compound  space group  theory  calculated band gap with spin-orbit coupling [eV]
Co2 Mn1 Pt9  P4/mmm  r2SCAN  0.00
Ge2 Te2 Ti1 Zr1  P4mm  HSE06  0.00